## Σ21 (4-21)[11-2] symmetric tilt grain boundary in diamond-cubic Si
r2SCAN results
radius of the largest interstitial hole, to the nearest nucleus: 2.76 Å

## TlCu₂Se₂ [I4/mmm, No. 139], geometry optimized at the r²SCAN level
HSE06 results
product ρλ of resistivity and mean free path (constant mean free path, along a): 17.3 ×10⁻¹⁶ Ω m²
product ρλ of resistivity and mean free path (constant mean free path, along c): 66.5 ×10⁻¹⁶ Ω m²
product ρλ of resistivity and mean free path (constant mean free path, from the conductivity's mean over directions): 23.0 ×10⁻¹⁶ Ω m²

## B at the Σ5 symmetric tilt grain boundary on the (310) plane with [001] tilt axis in fcc Ir, areal solute density 1/0.94 nm⁻²
PBEsol results
remark: only its sign in r2SCAN was checked against measurements
Rice-Wang change in the work of separation per solute atom (negative if embrittling) (solute left where the cleavage finds it): -0.12 eV

## free-standing HfO₂ slab (parent phase: polar orthorhombic Pca21, orientation: (011), cation layers: 6), polar c axis, OH⁻ groups added to the positive face and H⁺ ions to the negative face, 1 of each per 37 Å² surface cell
r2SCAN+rVV10 results
remark: not checked against measurements
polar displacement in the film's middle as a share of the bulk's (along the bulk's direction): 108 %
polar displacement of the cations relative to the anions in the film's middle (in-plane magnitude): 0.222 Å
polar displacement of the cations relative to the anions in the film's middle (toward the positive face): 0.217 Å

## CuAu-ordered GaAlAs2 [P-4m2], Cu on Ga's site, an ordered alloy
HSE06 results
distance from the Cu atom to its nearest neighbour, As (charge 0): 2.38 Å
displacement of the Cu atom from the lattice site (charge 0): 0.04 Å
distance from the Cu atom to its nearest neighbour, As (charge -1): 2.39 Å
displacement of the Cu atom from the lattice site (charge -1): 0.02 Å
distance from the Cu atom to its nearest neighbour, As (charge -2): 2.39 Å
displacement of the Cu atom from the lattice site (charge -2): 0.01 Å

## COOH(a) → CO₂(a) + H(a) on the Si-terminated (111) face of NiSi₂
r2SCAN+rVV10//rev-vdW-DF2 results
remark: not checked against measurements
reaction energy (each species adsorbed separately): -0.35 eV

## corundum (Al₂O₃), Y substituting for Al, charge state q = 0
r2SCAN + T-matrix results
remark: not checked against measurements
resonant phonon-scattering frequency: 3.8 THz

## gaseous CuMe2, name: dimethylcopper
ωB97M-V//ωB97X-D3(BJ) results
remark: not checked against measurements; the double hybrid and the other functionals disagree
vertical electron affinity: 1.31 eV
adiabatic electron affinity: 2.27 eV
anion vertical detachment energy: 2.49 eV